{"formula": "monoclinic C₄H₁₀Cl₂N₆O₄Zn", "sg": "P2₁/c, No. 14", "case": "pressurized to 2 GPa", "xc": "r²SCAN", "theoretical minimum direct band gap [eV]": 5.186}
{"formula": "orthorhombic La₂NiP", "sg": "Pnma, No. 62", "xc": "GGA-PBEsol", "bulk modulus B0 [GPa]": 72}
{"formula": "trigonal Sn₂TaSe₄Te₂", "sg": "P3m1, No. 156", "xc": "HSE06", "remark": "doubtful: it includes the strain energy of another functional's geometry", "formation energy from the elements [eV per atom]": -0.20}
{"formula": "monoclinic Y₂Co₂CPb₂", "sg": "C2/m, No. 12", "xc": "SOGGA", "remark": "doubtful: it includes the strain energy of another functional's geometry", "formation energy from the elements [eV per atom]": -0.30}
{"formula": "TaW3Cu2", "sg": "Cmmm", "case": "-1.5% uniaxial strain along [010]", "xc": "EAM (force field)", "remark": "doubtful: it relaxed to a cell whose proportions differ from the given one's by over 8%", "strain-induced change in total energy [meV/atom]": 2.789, "uniaxial normal stress (compression negative) [GPa]": -3.878}
{"formula": "rhombohedral AcCd₂BiO₆", "sg": "R3, No. 146", "case": "biaxially strained by -1.2% in the (0001) plane", "xc": "MGGAC", "hole conductivity effective mass (directional harmonic mean) [m0]": 2.849}
{"formula": "trigonal MoSn₃S₄Se₄", "sg": "P3m1, No. 156", "xc": "SCAN+rVV10", "remark": "doubtful: it includes the strain energy of another functional's geometry", "formation energy from the elements [eV per atom]": -0.37}
{"formula": "tetragonal GaVO₄", "sg": "I4₁/a, No. 88", "xc": "SCAN", "CBM effective mass [m0]": 1.91}